{"formula": "anhydrite II (CaSO4)", "xc": "DD-r2SCANH", "offset of the lowest direct gap above the band gap computed with DD-r²SCANH [eV]": 0.52}